Simulation summary

formula & symmetry & functional & DOS near E$_F$ (about ±0.2 eV) [states/eV per atom] \\
\hline
HfSi$_3$C$_2$Ge$_2$ & P3m1 & PBE & 0.275 \\